Calculated properties

## aqueous [MoO2(C6H4O2)2]²⁻, octahedral, singlet, ligand bound by 4 phenolic O; ligand, in any protonation state: catecholate
B3LYP-D4/C-PCM with 12 explicit outer waters results
mean bond length from Mo to the ligand's phenolic O: 2.070 Å
mean bond length from Mo to oxo: 1.743 Å
number of hydrogen bonds donated to the outer waters: 0.00
number of hydrogen bonds accepted from the outer waters: 7